Computed values

- diamond cubic Si (Fd-3m), Zn on Si's site next to interstitial Li: HSE (remark: at or just beyond a band edge in HSE06) transition level ε(0/+) measured from the VBM -0.03 eV, transition level ε(0/+) measured down from the CBM 1.18 eV
- hexagonal Rb₂S₂ (P6̄2m), phosphorus atom occupying a sulfur lattice site, site 4h at 1/3 2/3 0.18: DD-RSH-CAM transition level ε(0/+) measured from the VBM 1.16 eV, transition level ε(0/+) measured down from the CBM 3.14 eV, transition level ε(-/0) measured from the VBM 2.88 eV, transition level ε(-/0) measured down from the CBM 1.42 eV
- orthorhombic BaCuScS₃ (Cmcm), antisite scandium on the copper sublattice: HSE (remark: further charges may be stable) transition level ε(+/2+) measured from the VBM 1.64 eV, transition level ε(+/2+) measured down from the CBM 0.13 eV, transition level ε(0/+) measured from the VBM 1.74 eV, transition level ε(0/+) measured down from the CBM 0.03 eV
- tetragonal ordered CdTe₀.₅Se₀.₅ (P4̄m2), fluorine atom occupying a tellurium lattice site: HSE transition level ε(0/+) measured from the VBM 1.34 eV, transition level ε(0/+) measured down from the CBM 0.01 eV
- rhombohedral La₂GeI₂ (R3̄m), zirconium atom occupying a lanthanum lattice site: HSE transition level ε(0/+) measured from the VBM 0.68 eV, transition level ε(0/+) measured down from the CBM 0.02 eV
- orthorhombic MgPd₂PtO₆ (Cmmm), interstitial magnesium: HSE (remark: further charges may be stable) transition level ε(+/2+) measured from the VBM 0.40 eV, transition level ε(+/2+) measured down from the CBM 0.09 eV, transition level ε(0/+) measured from the VBM 0.47 eV, transition level ε(0/+) measured down from the CBM 0.02 eV
- Mg2CdSe3 (Cc), Mg vacancy, site 4a at 0 0.08 0: r²SCAN+rVV10 with HSE06 band edges transition level ε(2-/-) measured from the VBM 1.78 eV, transition level ε(2-/-) measured down from the CBM 1.10 eV
- Ca2ZnO3 (Cmc21), F on O's site, site 4a at 0 0.37 0.05: r²SCAN with HSE06 band edges transition level ε(-/+) measured from the VBM 3.67 eV, transition level ε(-/+) measured down from the CBM 0.40 eV
- orthorhombic BiInO₃ (Pna2₁), tin atom occupying a bismuth lattice site: HSE transition level ε(-/+) measured from the VBM 2.29 eV, transition level ε(-/+) measured down from the CBM 1.88 eV
- rhombohedral AgTaO₃ (R3̄c), interstitial oxygen: HSE (remark: further charges may be stable) transition level ε(0/+) measured from the VBM 0.57 eV, transition level ε(0/+) measured down from the CBM 2.80 eV, transition level ε(2-/0) measured from the VBM 1.67 eV, transition level ε(2-/0) measured down from the CBM 1.70 eV
- chalcopyrite BeSiAs₂, beryllium vacancy: r²SCAN with HSE06 band edges transition level ε(-/0) measured from the VBM 0.27 eV, transition level ε(-/0) measured down from the CBM 1.39 eV, transition level ε(2-/-) measured from the VBM 0.66 eV, transition level ε(2-/-) measured down from the CBM 1.00 eV
- BaMg2Bi2 (P-3m1), interstitial Mg: r²SCAN+rVV10 with HSE06 band edges (remark: further charges may be stable) transition level ε(+/2+) measured from the VBM 0.70 eV, transition level ε(+/2+) measured down from the CBM 0.42 eV, transition level ε(0/+) measured from the VBM 0.96 eV, transition level ε(0/+) measured down from the CBM 0.17 eV
- tetragonal ordered CdTe₀.₂₅Se₀.₂₅S₀.₅ (I4̄2m), lithium atom occupying a cadmium lattice site: r²SCAN+rVV10 with HSE06 band edges transition level ε(-/0) measured from the VBM 0.09 eV, transition level ε(-/0) measured down from the CBM 1.50 eV
- BiIn3S4 (Cc), interstitial Bi: r²SCAN+rVV10 with HSE06 band edges (remark: further charges may be stable) transition level ε(2+/3+) measured from the VBM 0.44 eV, transition level ε(2+/3+) measured down from the CBM 0.76 eV, transition level ε(+/2+) measured from the VBM 0.52 eV, transition level ε(+/2+) measured down from the CBM 0.68 eV, transition level ε(0/+) measured from the VBM 1.19 eV, transition level ε(0/+) measured down from the CBM 0.01 eV
- Ta2Sb2S7 (Imm2), interstitial H: DD-RSH-CAM (remark: further charges may be stable) transition level ε(-/+) measured from the VBM 0.65 eV, transition level ε(-/+) measured down from the CBM 0.02 eV
- 4H-SiC (P63mc), Mg on Si's site next to a vacancy of Si: r²SCAN (remark: Mg_Si–v_Si(-2) can rearrange into a lower defect; Mg_Si–v_Si(-3) can rearrange into a lower defect; Mg_Si–v_Si can rearrange into a lower defect) transition level ε(3-/2-) measured from the VBM 1.76 eV